Calculated properties

Task: estimate the PBEsol+D3(BJ) result for rock-salt AgCl (Fm-3m).
Answer: calculated band gap 0.95 eV
Experiment gives AgCl (Fm-3m) a band gap of 3.2 eV (298 K).

Task: estimate the DFT-HSE06 result for a 2D slab of As2SeS2.
Answer: calculated band gap 2.92 eV

Task: estimate the DFT-PBE result for KFe2Sb2 (I4/mmm).
Answer: calculated band gap 0.00 eV

Q: What does DFT-PBEsol give for HfZrO4 (Pmmm)?
A: The calculated band gap is 3.53 eV.

Q: What does DFT-PBEsol give for tetragonal Fe2PtNi9 (P4/mmm) ((001) in-plane biaxial strain of +1%)?
A: The calculated band gap is 0.00 eV.

Q: What does DFT-PBEsol give for ScInO3 (R32) (R32 order with 88% unlike pairs)?
A: The calculated band gap is 2.82 eV.

Task: estimate the DFT-r2SCAN result for AuAg12In3 (Pmmm) (-0.8% uniaxial strain along [010]).
Answer: calculated band gap 0.00 eV

Task: estimate the HSE06@PBE result for hexagonal Lu2O3 (+1.5% (0001) biaxial strain, out-of-plane dimension fixed).
Answer: calculated band gap 5.61 eV
In the lab, unstrained Lu2O3 (Ia-3) shows a band gap of 5.5 eV.

Q: What does rev-vdW-DF2 give for orthorhombic RbNb2O5 (Cmmm)?
A: The calculated band gap is 0.00 eV.

Task: estimate the HSE06@PBE result for hexagonal WMoO4 (P-6m2) (-3% (0001) biaxial strain, out-of-plane dimension fixed).
Answer: calculated band gap 2.00 eV

Task: estimate the GLLB-SC result for orthorhombic SnGeO2 (Aem2).
Answer: calculated band gap 2.78 eV

Task: estimate the LAK result for rhombohedral CrGeO3 (R-3).
Answer: calculated band gap 1.22 eV